Calculated properties

According to rev-vdW-DF2, the CH3NC(CH3)NCH2 adsorbate on Rh(111) has a shortest bond from adsorbate C to surface Rh of 2.08 Å, a shortest bond from adsorbate N to surface Rh of 2.05 Å, a longest C-N bond length within the adsorbate of 1.45 Å and a C-C bond length within the adsorbate of 1.50 Å.